Computed values

| Crystal | Symmetry | Case | Functional | Remark | Result |
|---|---|---|---|---|---|
| monoclinic Ga2O3 | - | point defect Li_Ga, charge -2, on the Ga site with 6 O at 1.94 to 2.07 Å | r2SCAN meta-GGA | such values missed their lab check | initial-state O 1s binding-energy shift from the perfect crystal (mean over 3 atoms 2.0 Å from the defect's centre) -1.66 eV; initial-state O 1s binding-energy shift from the perfect crystal (one atom 2.1 Å from the defect's centre) -1.45 eV; initial-state O 1s binding-energy shift from the perfect crystal (mean over 2 atoms 2.3 Å from the defect's centre) -1.42 eV |
| wurtzite AlN with Gd on 33.3% of the cation sites | - | (0001) film at +1% biaxial strain, one quasi-random Al32Gd16N48 cell | DFT (PBEsol) | the same calculation in r2SCAN+rVV10 missed its lab check | electromechanical coupling kt² 14.0 % |
| BuSH adsorbed on hydroxylated monoclinic ZrO2(-111), with 4.5 bridging OH per nm² | - | coverage 0.75 per nm², intact | r2SCAN+rVV10 | at best metastable, as a reacted form is lower in r2SCAN+rVV10; a bond of the surface opens | net Bader charge on the adsorbate 0.03 e; vacuum level shift on adsorption -0.15 eV |
| the reaction Pt(CH3)3* → Pt(CH3)2* + CH3* on Si-terminated PtSi(011) (axes b < a < c) | - | - | optB88-vdW//rev-vdW-DF2 | this method puts whole depositions too far uphill; a pose with a barely broken bond is lower | reaction energy (each species adsorbed separately) -1.57 eV |
| V_N near the Si3N4/Al0.25Ga0.75N interface on the polar faces of Al0.25Ga0.75N | - | 4.0 Å into the amorphous Si3N4 from interface 2, the N face, (000-1), of Al0.25Ga0.75N against Si3N4, at a site bonded to 3 Si | TASK | one site in one model; a metastable level in HSE06; the same calculation in HSE06 missed its lab check | transition level above valence band of Al0.25Ga0.75N (+2/+1) 1.01 eV; transition level above valence band of Al0.25Ga0.75N (+1/0) 3.66 eV |
| (100) face of bare copper | - | ordered monolayer of the amine C18H39N (R-NH2 → RNH2*, R = octadecyl), 4.51 molecules per nm², 2 per cell | rev-vdW-DF2 | - | number of gauche bonds in the tails 0 per cell; mean number of bonds to the surface 1 per molecule; mean bond length from the molecule's N to the surface's Cu 2.17 Å |
| Sr-substituted polar orthorhombic Hf0.5Zr0.5O2 with Sr on 6.25% of cation sites and 3.12% of the O sites vacant to compensate it | - | (001) film at 0% biaxial strain, one quasi-random Hf15Zr15Sr2O62 cell | r2SCAN+rVV10 | - | volume per cation site 34.02 Å³; mean polar displacement of the anions from their fluorite sites 0.277 Å; mean in-plane stress (positive if tensile) 0.1 GPa |
| a-SiO2 with a surface OH coverage of 4.1 per nm² | - | reaction [C2H3O2]* + Mo(CO)6 → [C2H3O2]Mo(CO)5* + CO at a full inhibitor layer of acetic acid (bound by AcOH + OH* → C2H3O2* + H2O; 3.4 per nm²), less one molecule per cell,, 1.45 nm² cell, gas at 10 Pa | transition-state theory on r2SCAN+rVV10 | not checked against measurements; one patch of a glass that a learned potential made; the slab has a lower form; with estimated vibrations | log10 of the net rate per site in s⁻¹, ignoring competing reactions (150 °C) -9.8; log10 of the net rate per site in s⁻¹, ignoring competing reactions (250 °C) -7.8; log10 of the net rate per site in s⁻¹, ignoring competing reactions (350 °C) -6.4 |
| Ni2AuSn4 | R-3m, #166 | r2SCAN structure | r2SCAN with spin–orbit coupling | - | ballistic conductance per area (across the (0001) plane) 0.413 ×10¹⁵ S/m²; ballistic conductance per area (across the (10-10) plane) 0.662 ×10¹⁵ S/m²; ballistic conductance per area (across the (11-20) plane) 0.640 ×10¹⁵ S/m²; ballistic conductance per area (across the (10-11) plane) 0.659 ×10¹⁵ S/m² |
| gas-phase dissociative electron attachment e⁻ + RuCpH(CO)2 → RuH(CO)2⁻ + Cp | - | - | r2SCAN-D4//ωB97X-D3(BJ) | not checked against measurements | thermochemical threshold energy at 0 K 2.65 eV |
| gaseous ZnMe(tBu) | - | name: (tert-butyl)(methyl)zinc | ωB97X-D3(BJ) | - | shortest Zn-C distance (center to ligand) 1.945 Å; longest Zn-C distance (center to ligand) 1.971 Å; C-Zn-C angle 180 degrees |
| amorphous In-Ga-Zn-O (In:Ga:Zn = 2:1:3) | - | interstitial H (charge 0; with a neutral H atom or a hole on O) | r2SCAN meta-GGA | not checked against measurements; a learned potential made the glass; such forms are almost never the stable ones; most sites ionize in HSE06 | standard deviation of the whole ESR pattern from In, Ga and H hyperfine splittings (mean over 4 sites) 13.9 mT; standard deviation of the whole ESR pattern from In, Ga and H hyperfine splittings (lowest of 4 sites) 8.4 mT; standard deviation of the whole ESR pattern from In, Ga and H hyperfine splittings (highest of 4 sites) 18.2 mT; scatter (1σ) of the standard deviation of the whole ESR pattern from In, Ga and H hyperfine splittings (over 4 sites) 4.5 mT |
| clean Si(001)-2×1 terminated by a monolayer of As | - | reaction Si (adatom) + As (top layer) → Si (top layer) + As (adatom) (incorporation of an adatom), 2.36 nm² cell | RPBE//r2SCAN+rVV10 | not checked against measurements | incorporation energy (negative if favourable) -0.06 eV |
| Zr(NMe2)4 adsorbed on β-Si3N4(0001) with 6.0 NH2 and 6.0 NH per nm² | - | coverage 0.67 per nm², intact | r2SCAN+rVV10 | - | net Bader charge on the adsorbate 0.02 e; vacuum level shift on adsorption -0.04 eV |
| amorphous In-Ga-Zn oxide (In:Ga:Zn = 2:1:1) | - | In atom (bonded to 5 O at 2.05 to 2.15 Å), defect-free, quenched sample 5 | r2SCAN with semicore states | such values missed their lab check, which had only other elements; a learned potential made the glass | quadrupole coupling C_Q of ¹¹⁵In 187 MHz |
| single gas-phase pair of neutral Al and Y atoms | - | lowest electronic state found, relative to the separate atoms | scalar-relativistic r2SCAN | not checked against measurements | interaction energy (0.5 Å apart) 1042.2 eV; interaction energy (0.6 Å apart) 584.3 eV; interaction energy (0.7 Å apart) 351.2 eV; interaction energy (0.8 Å apart) 227.8 eV; interaction energy (0.9 Å apart) 154.8 eV; interaction energy (1 Å apart) 106.5 eV |
| ZrRhP | Pnma, #62 | r2SCAN structure, axes b < a < c | LAK + Boltzmann transport with a constant mean free path | not checked against measurements; its Fermi surface is small, so slight doping could change this greatly | transverse orbital magnetoresistance Δρ/ρ (averaged over three axes, with field times mean free path at 100 T nm) 7.3 %; transverse orbital magnetoresistance Δρ/ρ (averaged over three axes, with field times mean free path at 1000 T nm) 280 %; longitudinal orbital magnetoresistance Δρ/ρ (averaged over three axes, with field times mean free path at 100 T nm) 1.3 %; longitudinal orbital magnetoresistance Δρ/ρ (averaged over three axes, with field times mean free path at 1000 T nm) 16 % |
| gas-phase DI process e⁻ + RhCl(CO)2 → 2e⁻ + RhCl(CO)⁺ + CO | - | - | CCSD(T)//ωB97X-D3(BJ) | not checked against measurements | thermochemical threshold energy at 0 K 11.10 eV |
| the gas-phase dissociation AlMe(NHMe)⁻ → Al(NHMe) + CH3⁻ | - | - | ωB97M-V//ωB97X-D3(BJ) | not checked against measurements | dissociation energy at 0 K 2.55 eV |
| ZnInGaO4 | R3m, #160 | point defect Cr_Zn | r2SCAN with HSE06 band edges | this method missed its lab check on levels | zero phonon line (hole capture at charge +1) 2.26 eV; relaxation energy (hole capture at charge +1) 1.10 eV; mean phonon energy (hole capture at charge +1) 63 meV; lower bound on the Huang Rhys factor (hole capture at charge +1) 17.5; classical barrier to nonradiative capture (hole capture at charge +1) 0.30 eV; emission width at 300 K (hole capture at charge +1) 0.68 eV |
| amorphous indium-zinc oxide (5:1 In:Zn) | - | In atom (neighbours O at 2.10, 2.15, 2.16, 2.16 and 2.19 Å; nearest metal In at 2.93 Å; 2.15 Å from the defect) at an O vacancy (charge +1; the missing O was bonded to 4 In; nearest metals In at 1.9 Å, In at 2.1 Å, In at 2.4 Å, In at 2.9 Å and In at 3.7 Å) | HSE06 on r2SCAN geometries | not checked against measurements; a learned potential made the glass; it may ionize in a larger cell; this method's Ga and In couplings were 30 to 70% too small in two measured radicals; the isotropic part lacks core polarization; this form is never the stable one in HSE06 | isotropic ¹¹⁵In hyperfine coupling 536 MHz; principal ¹¹⁵In hyperfine value (smallest in size) 507 MHz; principal ¹¹⁵In hyperfine value (middle in size) 510 MHz; principal ¹¹⁵In hyperfine value (largest in size) 591 MHz |
| single gas-phase pair of neutral Ar and Se atoms | - | lowest electronic state found, relative to the separate atoms | scalar-relativistic ωB97M-V | not checked against measurements | interaction energy (1.1 Å apart) 76.39 eV; interaction energy (1.2 Å apart) 50.08 eV; interaction energy (1.3 Å apart) 32.74 eV; interaction energy (1.4 Å apart) 21.42 eV; interaction energy (1.5 Å apart) 14.07 eV; interaction energy (1.6 Å apart) 9.307 eV |
| gas-phase ion-pair formation e⁻ + W(NtBu)2(NMe2) → W(NtBu)(NMe2)⁻ + NtBu⁺ (rearranged) + e⁻ | - | - | ωB97M-V//ωB97X-D3(BJ) | not checked against measurements; a ground state's spin is unsure | thermochemical threshold energy at 0 K 10.57 eV |
| O-transfer step from adsorbed CH3O to the Ir(211) surface, CH3O* → CH3* + O* | - | - | rev-vdW-DF2 | - | C-O distance in the transition state (breaking bond) 1.86 Å; magnitude of the transition state's imaginary frequency (rigid slab) 626 cm-1; net Bader charge on the adsorbate in the transition state -0.45 e; zero-point correction to the forward barrier -0.10 eV |